{"compound": "Pt3Au", "space_group": "Cmmm", "method": "r²SCAN", "density of states within about 0.2 eV of the Fermi level [states/eV per atom]": 1.139, "Drude plasma energy (mean over directions) [eV]": 7.129, "resistivity times mean free path, ρλ (mean over directions) [10⁻¹⁶ Ω m²]": 5.794}
{"compound": "VAu", "space_group": "Pmma, No. 51", "system": "at the lattice parameters of VPt", "method": "DFT-LDA", "density of states within about 0.2 eV of the Fermi level [states/eV per atom]": 0.987, "mean Fermi velocity [10⁵ m/s]": 2.778}